Calculated properties

According to DFT (r2SCAN), an O atom (bonded to 2 In and 2 Zn; 3.10 Å from the defect) at an O vacancy holding two H (charge 0; as two H on metals; the missing O was bonded to 3 In and 1 Zn; nearest metals In at 2.1 Å, In at 2.1 Å, Zn at 2.3 Å, In at 2.5 Å and Zn at 2.9 Å) in a-In–Ga–Zn–O with cation ratio In:Ga:Zn = 3:1:1 (remark: such values missed their lab check; a learned potential made the glass) has a ¹⁷O C_Q of -2.49 MHz and an electric field gradient asymmetry parameter of 0.78.
At the hybrid DFT (HSE06) level, the scandium-titanium pair (Sc<sub>Mg</sub>–Ti<sub>Mg</sub>) in Mg1 O1 (charge 0, spin 3/2, about C2v symmetry, nucleus: O with 5 Mg at 2.09 to 2.12 Å and 1 Sc at 2.22 Å, 4.59 Å from the atom with the most spin, mean of 2 alike) shows a smallest-magnitude principal value of the ¹⁷O hyperfine tensor of 0.43 MHz, a ¹⁷O A-tensor eigenvalue of intermediate magnitude of 0.49 MHz, a ¹⁷O HFC principal value A<sub>ii</sub> (greatest in magnitude) of -0.58 MHz and a core-polarization contribution to the ¹⁷O isotropic hyperfine coupling constant of 0.22 MHz.